bixbyite In2O3, Mo_In, most stable geometry for each charge state
functional: r2SCAN
remark: not checked against measurements
lowest principal value of the elastic dipole (positive if it expands the crystal) (charge +3, Fermi level at the valence band top): 0.8 eV
middle principal value of the elastic dipole (positive if it expands the crystal) (charge +3, Fermi level at the valence band top): 0.8 eV
highest principal value of the elastic dipole (positive if it expands the crystal) (charge +3, Fermi level at the valence band top): 2.7 eV

Mo (space group Im-3m), interstitial N at the ⟨100⟩ edge dislocation, Burgers vector ⟨100⟩, line along ⟨011⟩, glide plane (011), one defect per 8.9 Å of line
functional: PBEsol
remark: the same calculation in r2SCAN missed its lab check in other metals
binding energy to the dislocation (positive if they attract): 2.57 eV

2,3-dimethyl-1,3-butadiene adsorbed on hydroxylated α-Al2O3(0001), with 15.3 bridging OH per nm², adsorbed as the whole molecule, 0.73 per square nanometre
functional: rev-vdW-DF2//r2SCAN+rVV10
remark: not checked against measurements
adsorption energy (negative if bound): -0.65 eV

Pd2B (space group Pnnm)
functional: rev-vdW-DF2
shortest B-B distance: 3.142 Å
shortest B-Pd distance: 2.115 Å
shortest Pd-Pd distance: 2.834 Å

the aqueous cleavage of the Si-N bond of Si(NH2)2F-NHSiH3 (a cluster model of silicon nitride) by water, 1 further explicit water, in pure water, associative path
functional: DLPNO-CCSD(T)/CBS//B3LYP-D4 plus ωB97M-V/SMD solvation
remark: this method missed its lab check
Gibbs energy of the reactant complex relative to the separated reactants (25 °C): 20.3 kJ/mol
Gibbs energy of the first transition state relative to the separated reactants (Si-O forms and 2 H transfers, 25 °C): 84.1 kJ/mol
Gibbs energy of the first intermediate relative to the separated reactants (adduct, 25 °C): -24.4 kJ/mol
Gibbs energy of the second intermediate relative to the separated reactants (adduct, 25 °C): 48.3 kJ/mol
Gibbs energy of the third intermediate relative to the separated reactants (adduct, 25 °C): 27.2 kJ/mol
Gibbs energy of the fourth transition state relative to the separated reactants (Si-N breaks, 25 °C): 37.7 kJ/mol

InGaZnO4 (amorphous, low density, 4.75 g/cm³), In atom (bonded to 4 O; 3.81 Å from the defect) at interstitial H (charge +1; as a hydroxyl; nearest metals Ga at 2.4 Å, In at 2.7 Å, Zn at 2.9 Å, In at 2.9 Å and Zn at 3.2 Å)
functional: r2SCAN
remark: such values missed their lab check, which had only other elements; a learned potential made the glass
quadrupole coupling C_Q of ¹¹⁵In: -335 MHz
field-gradient asymmetry η: 0.60

Si(100)-(2×1), with one H on each dimer atom, O atom (in C5H13O2Si; bonded to C and Si; one of 2 alike) of the adsorbed product of the step Si-H* + Si(nPr)(OMe)3 → Si-Si(nPr)(OMe)2* + MeOH, coverage 0.85 per nm²
functional: PBEsol ΔSCF on r2SCAN+rVV10 geometries
remark: not checked against measurements; the product may have lower forms
core-level O 1s binding-energy shift (relative to O bonded to C and Si in gaseous Si(nPr)(OMe)3): -1.19 eV

amorphous In-Ga oxide (In:Ga = 1:2), O vacancy (charge +1; the missing O was bonded to 2 In and 1 Ga; nearest metals Ga at 1.9 Å, In at 2.1 Å, In at 2.4 Å, Ga at 3.0 Å and Ga at 3.4 Å)
functional: LAK on r2SCAN geometries
remark: not checked against measurements; a learned potential made the glass; this form is never the stable one in HSE06
standard deviation of the whole ESR pattern from In, Ga and H hyperfine splittings: 188.2 mT
standard deviation of the whole ESR pattern from In, Ga and H hyperfine splittings (without the nucleus that adds most): 41.2 mT
participation ratio of the spin (as a share of a cell of about 180 atoms): 0.052

tetragonal P42/nmc phase of ZrO2 with Sn on 6.25% of the cation sublattice and charge-uncompensated vacancies on 1.56% of the O sublattice, no applied stress, one SQS realization with cell contents Zr30Sn2O63
functional: r2SCAN
remark: not checked against measurements
calculated band gap (counting any defect levels): 3.15 eV

NbC (space group Fm-3m), H at a vacancy trap on the C sublattice, H coordinated by 6 Nb, vacancy formation energy included, H referenced to H2 gas and removed C to elemental C
functional: RPBE on rescaled r2SCAN geometries
remark: not checked against measurements; the defect's cell may have distorted, which slightly raises its energy
solution energy (without zero-point energy): 0.14 eV
solution energy (with zero-point energy from r2SCAN): 0.12 eV

SiO2 on Si0.75Ge0.25(110) strained to Si, Si dangling bond (backed by three Si, a centre of the Pb family) near the interface, 0.9 Å into the Si0.75Ge0.25 from interface 1, total charge +1, reaction: Si-H + H on an anion → bare Si + H2
functional: HSE06
remark: one path at one site in one model; this method missed its lab check
forward barrier: 0.79 eV
reverse barrier: 0.38 eV
reaction energy (final less initial state): 0.41 eV

bare hexagonal La2O3(0001), surface O atom (bonded to 4 La; 1.0 Å below the adsorbate-free surface's top heavy atom) beside the adsorbed product of the step SiMe3(NMe2) → SiMe3* + NMe2*, coverage 0.83 per nm²
functional: r2SCAN ΔSCF on r2SCAN+rVV10 geometries
remark: its lab check passed, but had no case like this; the substrate's O line converged slowly; the product may have lower forms
initial-state part of the O 1s shift (relative to the substrate's own line): -0.32 eV

one He atom on free-standing graphene with a six-atom hole (one ring)
functional: RPBE-D3(0) on r2SCAN+rVV10 geometries
remark: r2SCAN+rVV10 missed its lab check on the few such cases measured; partly strain, at r2SCAN+rVV10's lattice constant
energy relative to the free gas (at the transition state for passing through): 0.115 eV
barrier to pass through the sheet from its physisorption well: 0.143 eV

NH2NH* dissociation to NHNH* + H* on F/Ru(0001) with 9.8 F atoms/nm², simulation cell of 1.02 nm² in the surface plane
functional: harmonic transition-state theory on optB88-vdW//rev-vdW-DF2
remark: the same calculation in rev-vdW-DF2 missed its lab check on clean surfaces' barriers
log10 of the forward rate constant in s⁻¹ (200 °C): -5.9
log10 of the forward rate constant in s⁻¹ (300 °C): -2.4
log10 of the forward rate constant in s⁻¹ (400 °C): 0.1
log10 of the backward rate constant in s⁻¹ (300 °C, per site at unit coverages): 4.8

gas-phase reaction HfF4(py) → HfF4 + pyridine, py: pyridine
functional: PBE0-D3(BJ)
Hf-N distance to the leaving ligand in the reactant: 2.411 Å
total Wiberg-Mayer bond order to the leaving ligand: 0.31
relaxed force constant of the bond that breaks: 91 N/m
Bader charge on the leaving ligand in the reactant: 0.09 e
electronic dissociation energy to unrelaxed fragments: 140 kJ/mol

B-Ta2O5 (space group C2/c), interstitial W, with the pure elements as reservoirs
functional: HSE06
remark: a lower state may be missing; an unsure finite-size correction; a hybrid suits this metal reservoir poorly; not checked against measurements
formation energy with Fermi level in mid gap: -1.91 eV
most stable charge with Fermi level in mid gap: 6 e
formation energy with Fermi level at valence band top (charge +6): -16.19 eV